Q: What does transition-state theory on HSE06-D3(BJ)//r²SCAN+rVV10 with a ωB97M-V cluster correction give for the reaction O-H* + O-AlMe2* → (O)2AlMe* + CH4 (later ligand exchange; following O-H* + AlMe3 → O-AlMe2* + CH4; the grafted Al is bonded to one O and one OH of the surface) on α-cristobalite SiO$_2$(101) surface with 4.9 single silanol groups/nm² (1.63 nm² cell) (remark: r2SCAN+rVV10 missed its lab check on barriers)?
A: The log10 of the rate constant of crossing the barrier in s⁻¹ (100 °C) is 5.1, the log10 of the rate constant of crossing the barrier in s⁻¹ (200 °C) is 6.9, the log10 of the rate constant of crossing the barrier in s⁻¹ (300 °C) is 8.0 and the log10 of the rate constant of crossing the barrier in s⁻¹ (400 °C) is 8.8.

Q: What does GGA-PBEsol give for a B1-MgO/B1-ZnO (001) superlattice (2 and 1 cation planes in turn, stress-free, space group I4/mmm, pseudocubic axes a ≤ b) (remark: the same calculation in PBEsol on the r2SCAN+rVV10 structure missed its lab check)?
A: The optical permittivity along a is 3.88, the optical permittivity along b is 3.88 and the optical permittivity along c is 3.78.

Q: What does HSE give for Cl on O's site next to Si on Al's site in α-Al2O3 (R-3c) (charge -1, spin 1/2, about C1 symmetry, nucleus: O with 3 Al at 1.82 to 1.88 Å and 1 Si at 2.03 Å, 2.03 Å from the atom with the most spin)?
A: The net p spin on the atom (in its PAW sphere) is 0.034 electrons.

Task: estimate the ωB97X-D3(BJ) result for the ligand-exchange pathway from HfF$_4$ + Ga(CH$_3$)$_3$ to Hf(CH$_3$)F$_3$ + Ga(CH$_3$)$_2$F in the gas phase.
Answer: Hf-F distance (reacting bond in the first reactant) 1.90 Å, Hf-F Mayer bond order (reacting bond in the first reactant) 0.98, Hirshfeld charge on the Hf in the first reactant 1.07 e, Ga-C distance (reacting bond in the second reactant) 1.97 Å, Ga-C Mayer bond order (reacting bond in the second reactant) 1.03 and Hirshfeld charge on the Ga in the second reactant 0.52 e

Task: estimate the ωB97M-V//ωB97X-D3(BJ) result for gaseous AsMe(SiMe3) (name: methyl(trimethylsilyl)arsenic) (remark: not checked against measurements).
Answer: adiabatic electron affinity 1.27 eV

Task: estimate the ωB97M-V/SMD//B3LYP-D4 result for the second intermediate of Zr–O bond scission in Zr(OH)F$_2$–OZr(OH)$_3$ (ZrO$_2$ cluster model) by aqueous F⁻ (3 further explicit waters, etchant at 1 mol/L, a path on which the metal first binds the new group; at this point: with the bond whole and a new group other than water on the metal).
Answer: Zr-O Wiberg bond order (bond to the leaving group) 0.45, intrinsic atomic orbital charge on the central Zr 1.82 e and intrinsic atomic orbital charge on the leaving O -0.84 e

Task: estimate the r²SCAN result for Hf on Si's site at the 90° Shockley partial in cubic Si (Fd$\bar{3}$m) (Burgers vector 1/6⟨112⟩, line along ⟨110⟩, glide plane (111), core structure: glide set, with the double-period reconstruction, one defect per 15.4 Å of line) (remark: not checked against measurements).
Answer: transition level above the bulk valence band (0/-1, at the core) 0.54 eV

Task: estimate the RPBE on r²SCAN geometries result for vacancy-mediated migration of Be in hexagonal Ti$_2$AlC (P6$_3$/mmc) (on Al's site, paired with a vacancy of Al) (remark: the same calculation in r2SCAN missed its lab check; diffusion in real samples may be far faster).
Answer: activation energy of diffusion with equilibrium vacancies (against bulk Al) 3.54 eV

Task: estimate the HSE result for a Ti atom occupying a Mg lattice site complexed with a vacancy on the Mg sublattice in MgO (in its lowest form at each charge) (remark: not checked against measurements).
Answer: relaxation volume (charge -1, Fermi level at the valence band top) 3.2 Å³ and relaxation volume (charge -1, Fermi level at the conduction band bottom) -7.2 Å³

Q: What does r²SCAN give for a N atom occupying an O lattice site complexed with an Y atom occupying a Hf lattice site in hafnon (HfSiO$_4$) (in its lowest form at each charge) (remark: the supercell may bias an open shell's anisotropy; not checked against measurements)?
A: The lowest principal value of the elastic dipole (positive if it expands the crystal) (charge 0) is 13.7 eV, the middle principal value of the elastic dipole (positive if it expands the crystal) (charge 0) is 16.6 eV and the highest principal value of the elastic dipole (positive if it expands the crystal) (charge 0) is 19.5 eV.

Q: What does ωB97M-V/SMD//B3LYP-D4 give for the aqueous cleavage of the Si-O bond of Si-OH at a corner of the cube Si8O12, whose other corners bear H (a cluster model of SiO2) by water (3 further explicit waters, in pure water, associative path) (remark: this method missed its lab check)?
A: The electronic energy of the reactant complex relative to the separated reactants is -37.8 kJ/mol, the electronic energy of the first transition state relative to the separated reactants (Si-O forms) is 2.6 kJ/mol, the electronic energy of the first intermediate relative to the separated reactants (adduct) is -1.2 kJ/mol, the electronic energy of the second transition state relative to the separated reactants (2 H transfers) is 34.5 kJ/mol, the electronic energy of the second intermediate relative to the separated reactants (adduct) is 35.6 kJ/mol and the electronic energy of the third transition state relative to the separated reactants (2 H transfers) is 33.5 kJ/mol.

Q: What does HSE give for C interstitial near the interface of SiO$_2$ on the (0001) and (000-1) faces of 4H-SiC, model 3 (4.8 Å into the amorphous SiO2 from interface 1, the Si face, (0001), of 4H-SiC against SiO2, bonded to 1 O + 1 Si at charge +2, bonded to 1 O + 2 Si at charge -2, Fermi level at the VBM of 4H-SiC, against graphite) (remark: one site in one model; includes a wider rearrangement of the stack; the defect moves or rebonds away from this site; its depth differs with its charge; not checked against measurements)?
A: The formation energy (charge +2) is 3.35 eV.

Q: What does rev-vdW-DF2 give for the surface reaction Si(CH$_3$)$_3$_ads → Si(CH$_3$)$_2$_ads + CH$_3$_ads over Pt(111)?
A: The Si-C distance in the transition state (breaking bond) is 2.04 Å, the magnitude of the transition state's imaginary frequency (rigid slab) is 107 cm-1, the net Bader charge on the adsorbate in the transition state is 0.73 e and the zero-point correction to the forward barrier is -0.04 eV.

Task: estimate the r²SCAN result for a Mg atom occupying a Ga lattice site complexed with interstitial Be in GaN (charge +1, Cs symmetry, local vibrational mode: the 7th highest of 8, mostly of atoms other than the defect's Be, in a phonon gap).
Answer: share of the mode's kinetic energy (on a nearby N) 0.05 and share of the mode's kinetic energy (on the defect's Be) 0.02

Task: estimate the r²SCAN+rVV10 result for the ligand transfer F* + SiHCl(CH3)2 → Cl* + SiHF(CH3)2, which hands Cl to a top Si atom (originally bonded to 3 N and 1 F) on (0001) face of beta-Si$_3$N$_4$ bearing 6.0 fluorine atoms and 6.0 NH per square nanometer (1.50 nm² cell).
Answer: length of the new Cl-Si bond in the product 2.07 Å

Task: estimate the RPBE on r²SCAN geometries result for the recoil ejection of F from the surface of initially bare Mo(110), then modified (added F: 3.6 per nm²) (kick along the outward normal to the F atom, which has 3 F-Mo bonds to the surface and is outermost, 0.84 nm² cell at 0 K) (remark: the same calculation in r2SCAN missed its lab check on differences between elements' cohesive energies).
Answer: frozen-atom removal energy (to take neutral F far away with every atom frozen) 4.94 eV